Computed values

SiO2(101) (α-cristobalite, 4.9 single silanols/nm²), reaction B-O-H* + InMe3 → B-O-InMe2* + CH4 (next cycle's ligand exchange; following O-H* + BCl3 → O-BCl2* + HCl and then O-BCl2* + H2O → O-BCl(OH)* + HCl and then O-BCl(OH)* + H2O → O-B(OH)2* + HCl; the grafted B is bonded to one O of the surface), computational cell spanning 1.63 nm^2
functional: transition-state theory on HSE06-D3(BJ)//r2SCAN+rVV10
remark: r2SCAN+rVV10 missed its lab check on barriers
log10 of the rate constant of crossing the barrier in s⁻¹ (from the adsorbed state, 300 °C): 7.1
log10 of the rate constant of crossing the barrier in s⁻¹ (from the adsorbed state, 400 °C): 7.9